Calculated properties

Within GGA-PBEsol, orthorhombic Bi2GeO5 (Cmc21) is found to have a Fröhlich coupling constant for electrons of 1.92, an electron Fröhlich polaron binding energy E_pol of 89.7 meV, an effective mass of the large electron polaron of 0.680 m₀, a dimensionless Fröhlich parameter α (holes) of 4.34, a large hole polaron binding energy of 212.6 meV and an ε∞ (polaron model input) of 5.43.
Within r2SCAN meta-GGA, tetragonal bismuth arsenate (I41/a) is found to have a Fröhlich coupling constant for electrons of 2.30, an electron Fröhlich polaron binding energy E_pol of 118.1 meV, an effective mass of the large electron polaron of 0.927 m₀, a dimensionless Fröhlich parameter α (holes) of 3.18, a large hole polaron binding energy of 165.9 meV and a Fröhlich polaron mass for holes of 2.269 m₀.